{"compound": "NiAl (CsCl prototype), Σ3 (111)[1-10] symmetric tilt grain boundary, Si on Ni site", "system": "Ni substitutional site, 1.2 Å off the boundary plane, 1 solute/0.57 nm²", "method": "r2SCAN", "remark": "not checked against measurements", "energy of the segregated solute minus that of the solute on a substitutional site in bulk NiAl [eV]": -1.30}